{"compound": "Ge-I", "system": "(V_Ge + S_Ge) complex, at the measured lattice, charge +1, spin 1/2, about Cs symmetry, nucleus: S with 3 Ge at 2.41 Å, part of the defect, 3.95 Å from the atom with the most spin", "method": "HSE06", "remark": "probably depends on the cell's size; sensitive to the k-mesh; the isotropic part lacks core polarization", "³³S A-tensor eigenvalue with the smallest absolute value [MHz]": -0.71, "intermediate-magnitude principal value of the ³³S hyperfine tensor [MHz]": -0.98, "sulfur-33 hyperfine interaction principal value of greatest magnitude [MHz]": -1.21}
{"compound": "Al3Hf", "space_group": "I4/mmm, #139", "system": "freestanding 1.41-nm-thick (112)-oriented thin film, D0₂₂ structure, 6 atomic layers", "method": "PBEsol on rescaled r2SCAN geometries", "remark": "not checked against measurements", "formation energy per atom relative to the parent bulk crystal at 0 K [eV atom⁻¹]": 0.256, "effective surface energy γ_eff at 0 K (excess energy per nominal area) [J m-2]": 1.70}
{"compound": "the reaction CoCp(CO)2(g) + 2 SiH3CH3(g) → CoSi2(s) + CpH(g) + 2 CO(g) + 3/2 H2(g) + 2 CH4(g)", "method": "ωB97M(2) with measured sublimation enthalpies and rev-vdW-DF2's formation energy of the solid", "remark": "the same calculation in ωB97M-V missed its lab check", "ΔH_rxn(298 K) [eV]": 0.80}
{"compound": "RhSi", "space_group": "Pnma, #62", "system": "Hf solute, chemical potentials bounded by the elemental phases or spontaneous vacancy formation, competing compounds not considered", "method": "optB86b-vdW on r2SCAN geometries", "remark": "the same calculation in r2SCAN missed its lab check; may not be converged with the cell's size; this route is in doubt", "equilibrium E_a for Rh-vacancy-assisted diffusion from the ground-state site, Rh-rich [eV]": 6.92, "equilibrium activation energy for diffusion by the Rh vacancy mechanism, relative to its most stable site (Si-rich limit) [eV]": 3.55}
{"compound": "TiF4* → TiF3* + F* on the Al-terminated Al3Ti(110) surface with 7.1 CH3/nm² preadsorbed", "system": "A = 1.4 nm²", "method": "optB88-vdW//rev-vdW-DF2", "remark": "the same calculation in rev-vdW-DF2 missed its lab check on clean surfaces' barriers; the layer has a lower arrangement that the search missed; counts from the reactant's rearranged layer; the top may be too high, as its layer is in a higher form than the reactant's; the search may have missed a lower arrangement of the layer; the layer is metastable", "energy of the activated complex relative to the reactant in the gas phase [eV]": -0.15, "ΔE_TS relative to the clean surface (gas-phase reference for both) [eV]": 1.30}
{"compound": "rutile SnO2", "space_group": "P42/mnm", "system": "Zn on Sn's site, charge 0, spin 1, about C2v symmetry, nucleus: O with 2 Sn at 2.03 Å and 1 Zn at 2.08 Å, 2.92 Å from the atom with the most spin, mean of 2 alike", "method": "HSE06", "remark": "a lower, rearranged state exists", "Fermi contact hyperfine coupling a_iso of ¹⁷O [MHz]": -2.31, "A_dip(¹⁷O) (A∥ = A_iso + 2A_dip) [MHz]": -1.93, "oxygen-17 quadrupole coupling constant (QCC) [MHz]": 6.13, "EFG asymmetry (V_xx − V_yy)/V_zz": 0.36, "Voronoi atomic spin population ρ [electrons]": 0.028, "atomic s spin population ρ_s (PAW sphere) [electrons]": 0.001}
{"compound": "Ge DB backed by three Ge atoms near the Ge(001)/GeO2 interface", "system": "1.5 Å into the Ge from interface 2, total charge 0, reaction: Ge• + HCl → Ge-Cl + H", "method": "r2SCAN", "remark": "one path at one site in one model; the released atom ends up bonded, not free; an end point may not be fully relaxed; the path dips below its start; the reactants have a lower arrangement; not checked against measurements", "energy of reaction (final minus initial state) [eV]": 0.01}
{"compound": "clean (001)-oriented C54 TiSi2 surface", "system": "C atom (bonded to 3 H and Si; one of 3 alike) of intact adsorbed SiMe3(OMe), θ = 0.64 nm⁻²", "method": "RPBE ΔSCF on r2SCAN+rVV10 geometries", "remark": "not checked against measurements; the thin slab distorts; the surface is metastable, as it has a lower form; at best metastable, as a reacted form is lower; a bond of the surface opens; the hole is probably overscreened in this small cell", "core-level C 1s binding-energy shift (relative to C bonded to 3 H and Si in gaseous SiMe3(OMe), after adding the adsorbate-free surface's work function) [eV]": -1.18}
{"compound": "the gas-phase oxidative addition WCp2 + HBr → WHCp2Br", "method": "PBE0-D3(BJ)//ωB97X-D3(BJ)", "remark": "the same calculation in ωB97M-V missed its lab check on transition metals' reaction enthalpies; strong spin-orbit coupling is left out", "enthalpy of reaction at 298 K [kJ mol⁻¹]": -236.0}
{"compound": "protolytic cleavage of a ligand from Ti(CH3)Cl3 by CH3CH(CH3)OH yielding Ti(CH3CH(CH3)O)Cl3 and CH4 in the gas phase", "method": "PW6B95-D3(BJ)//ωB97X-D3(BJ)", "remark": "the same calculation in ωB97M-V missed its lab check on transition metals' reaction enthalpies", "enthalpy of reaction at 298 K [kJ mol⁻¹]": -184.6}
{"compound": "Ir(CH2CHCH2)(CO)3(a) → Ir(CO)3(a) + CH2CHCH2(a) on Ir(111) precovered with 5.6 × 10¹⁴ CO/cm²", "system": "A = 1.61 nm²", "method": "r2SCAN+rVV10//rev-vdW-DF2", "remark": "the same calculation in rev-vdW-DF2 missed its lab check on clean surfaces' barriers; a bond is so stretched that an adsorbate may be little more than its pieces; a ligand is bound by another atom than usual; an adsorbed state may be short-lived; the barrier may be far too high, as the path may not begin at the reactant's lowest pose", "forward activation barrier from the adsorbed reactant [eV]": 1.19}
{"compound": "parallel-plate capacitor of wurtzite-type AlN(0001) with both Pt(111) plates grounded", "system": "8 cation planes thick, fcc Pt strained to fit the film, abrupt single-domain model, with 2/3 N added for each outermost cation at its top interface, polarized toward the top interface", "method": "RPBE on r2SCAN+rVV10 geometries", "remark": "the same calculation in HSE06 missed its lab check; an electrode reconstructed", "n-type Schottky barrier with polarisation pointing away from the interface [eV]": 3.06, "Φ_n (P pointing toward the interface) [eV]": 2.85, "hole barrier Φ_h at the interface with negative bound polarization charge [eV]": 1.27, "hole injection barrier at the electrode to which the polarization points [eV]": 1.49}